| Formula | Case | Functional | Remark | ⁶⁷Zn NQCC (C_Q) [MHz] | Quadrupolar asymmetry parameter ηQ |
|---|---|---|---|---|---|
| a-InGaZnO4 obtained at a quenching rate of 270 K ps⁻¹ | Zn atom (bonded to 4 O at 1.93 to 2.09 Å), defect-free, melt-quenched sample 8 | r2SCAN | such values missed their lab check; a learned potential made the glass | 26.4 | 0.59 |